Formula  Symmetry  Case  Method  Result
lanthanum oxyselenide (La$_{2}$O$_{2}$Se)  P$\bar{3}$m1, #164  La vacancy defect ($\mathrm{v_{La}}$)  r2SCAN with HSE06 band edges  luminescence band width at 300 K for capture of an electron by the defect with charge +1 0.58 eV
Co$_{3}$Al$_{2}$B$_{2}$  Cmmm, #65  (061) surface, terminated by B over Co  r2SCAN  isotropic part of the surface stress tensor (positive for tension) 3.5 N/m